Simulation summary

The (10-11) surface of α-Al2O3 (R-3c) (6.0 Å film) was studied in HSE06@PBE, where its theoretical smallest direct gap equals 6.622 eV. As measured, bulk Al2O3 (sapphire, R-3c) has a band gap of 9.0 eV.
Within PBE+D3(BJ), a substitutional bromine impurity at the tellurium site (Br_Te) (site 2 of 2) in mitrofanovite Pt3Te4 (R-3m) (substitution level 1/16) is found to have a substitution energy of 0.39 eV.
rutile HfO2(100) (4.8 Å thick film) was studied in GGA-PBEsol, where its electron affinity equals 3.35 eV. Measurements on HfO2 (phase not stated) find an electron affinity of 2.5 eV.
WMoSi4(100) (C2/m) (3.9 Å thick film) was studied in GGA-PBEsol, where its surface energy equals 2.64 J/m2.
BaSrF2I2(010) (P2_1/m) (4.6 Å thick film) was studied in SevenNet-0 (machine-learned potential), where its surface energy equals 0.22 J/m2.
Within r2SCAN meta-GGA, fluorite-type CoSi2 (Fm-3m) is found to have a density of states within about 0.4 eV of the Fermi level of 0.333 states/eV per atom.
A substitutional lithium impurity at the zinc site (Li_Zn) (site 1 of 3) in MgZn5O6 (R3) (substitution level 1/20) was studied in DFT-LDA, where its substitution energy equals 0.62 eV.
The (100) surface of InGaAlN3 (P21) (9.8 Å film) was studied in revPBE+D3(BJ), where its ionization energy equals 5.22 eV.
Within DFT-LDA, BaSrRhO4 (I4mm) is found to have a density of states within about 0.4 eV of the Fermi level of 0.542 states/eV per atom, a spin polarisation near the Fermi level of -6.22 % and a largest spin moment on one atom of 0.155 μB.
A substitutional fluorine impurity at the oxygen site (F_O) in MgZnO2 (P-4m2) (substitution level 1/16) was studied in SevenNet-0 (machine-learned potential), where its substitution energy equals 0.06 eV.
Within GGA-PBEsol, Na3Sb (Immm) is found to have a shear modulus (Hill average) of 12.26 GPa, a Young's modulus (Hill average) of 31.31 GPa, a Poisson's ratio (Hill average) of 0.277, a longitudinal speed of sound in a polycrystal of 3.594 km/s, a transverse speed of sound in a polycrystal of 1.995 km/s and an elastic Debye temperature of 224.1 K.
Within HSE06@PBE, the (11-20) surface of MgHg2S2Se (P3m1) (6.4 Å film) is found to have a theoretical smallest direct gap of 2.137 eV.